Calculated properties

Compound, Symmetry, Case, Theory, Remark, Effective E_f of the defect in stoichiometric material at low T [eV]
Al3Lu, Pm-3m, Lu-site vacancy, PBEsol + dilute-defect thermodynamics, not checked against measurements, 1.35
tantalum trialuminide (Al3Ta), I4/mmm, "Ta-on-Al antisite defect, the 4d Al site, D022 structure", RPBE + dilute-defect thermodynamics, not checked against measurements, 1.52
Ti5Si3, P63/mcm, Ti on Si's site, PBEsol + dilute-defect thermodynamics, not checked against measurements, 1.46
Zr2Si, I4/mcm, interstitial Si, RPBE + dilute-defect thermodynamics, not checked against measurements, 3.77
platinum dialuminide (PtAl2), Fm-3m, Pt-site vacancy, PBEsol + dilute-defect thermodynamics, not checked against measurements, 1.64
Al2Sc, Fd-3m, Sc vacancy, PBEsol + dilute-defect thermodynamics, not checked against measurements, 2.11
niobium disilicide (NbSi2), P6222, Nb self-interstitial, r2SCAN + dilute-defect thermodynamics, not checked against measurements, 5.89
rhodium silicide (RhSi), Pnma, Rh self-interstitial, PBEsol + dilute-defect thermodynamics, not checked against measurements; may depend on the cell's size, 3.00
TaSi2, P6222, interstitial Si, RPBE + dilute-defect thermodynamics, not checked against measurements, 4.04
ZrAl, Cmcm, Zr-site vacancy, r2SCAN + dilute-defect thermodynamics, not checked against measurements, 3.07
calcium disilicide (CaSi2), R-3m, "Ca-on-Si antisite defect, the 6c Si site whose nearest neighbor is Si at 2.43 Å", r2SCAN + dilute-defect thermodynamics, not checked against measurements, 4.25
Cu2Al3, P-3m1, "Al-site vacancy, the 1a Al site", RPBE + dilute-defect thermodynamics, not checked against measurements; defects are too plentiful for the dilute model, 0.40
nickel disilicide (NiSi2), Fm-3m, Si-site vacancy, r2SCAN + dilute-defect thermodynamics, not checked against measurements; the real crystal may never be dilute in its defects, 0.62
Ni2Al3, P-3m1, "Ni-on-Al antisite defect, the 1a Al site", PBEsol + dilute-defect thermodynamics, not checked against measurements, 2.76
Al2Ti, Cmmm, "Ti self-interstitial, with the a axis shorter than b", RPBE + dilute-defect thermodynamics, not checked against measurements, 3.93
PtAl, P213, Pt self-interstitial, PBEsol + dilute-defect thermodynamics, not checked against measurements, 4.30
Ru2Si, Pnma, "Ru-site vacancy, the 4c Ru site whose nearest neighbor is Si at 2.45 Å", PBEsol + dilute-defect thermodynamics, not checked against measurements, 1.86
tungsten disilicide (WSi2), I4/mmm, W-on-Si antisite defect, r2SCAN + dilute-defect thermodynamics, not checked against measurements, 5.17
Al5Mo, R-3c, "Mo-on-Al antisite defect, the 18e Al site", r2SCAN + dilute-defect thermodynamics, not checked against measurements, 2.39
Al2Ca, Fd-3m, Ca-on-Al antisite defect, r2SCAN + dilute-defect thermodynamics, not checked against measurements, 2.06
dinickel silicide (Ni2Si), Pnma, Ni-on-Si antisite defect, r2SCAN + dilute-defect thermodynamics, not checked against measurements, 0.89
Al3Nb, I4/mmm, "Nb on Al's site, the 4d Al site, D022 structure", RPBE + dilute-defect thermodynamics, not checked against measurements, 2.16
Al5W, P6322, "Al-site vacancy, the 2d Al site", r2SCAN + dilute-defect thermodynamics, not checked against measurements, 1.95
VSi2, P6222, V vacancy, RPBE + dilute-defect thermodynamics, not checked against measurements, 1.95
Pt2Al3, P-3m1, interstitial Pt, RPBE + dilute-defect thermodynamics, not checked against measurements, 1.37
cobalt monosilicide (CoSi), P213, Co self-interstitial, r2SCAN + dilute-defect thermodynamics, not checked against measurements, 4.62
Ru2Al3, I4/mmm, Al self-interstitial, r2SCAN + dilute-defect thermodynamics, not checked against measurements; a host atom left its site as it relaxed, 5.35
zirconium monosilicide (ZrSi), Cmcm, off-center Si on the Zr site, PBEsol + dilute-defect thermodynamics, not checked against measurements, 2.92
nickel monoaluminide (NiAl), Pm-3m, Al self-interstitial, PBEsol + dilute-defect thermodynamics, not checked against measurements; a host atom left its site as it relaxed; may not be converged with the cell's size; may depend on the cell's size, 5.67
Zr4Al3, P6/mmm, "Al on Zr's site, the 2d Zr site", RPBE + dilute-defect thermodynamics, not checked against measurements, 1.39
TiSi2, Fddd, "Ti vacancy, with a the shortest axis and c the longest", RPBE + dilute-defect thermodynamics, not checked against measurements, 2.26
Rh2Si, Pnma, interstitial Si, RPBE + dilute-defect thermodynamics, not checked against measurements; a host atom left its site as it relaxed; may depend on the cell's size, 3.79